{"compound": "Sr2CuFeO3S", "space_group": "P4/nmm", "system": "(100) surface, 3.8 Å film", "method": "DFT (r2SCAN)", "mean nearest-neighbour distance [angstrom]": 2.122, "distance between the top and bottom atomic planes of the slab [angstrom]": 4.750, "shortest nearest-neighbor distance [angstrom]": 1.848}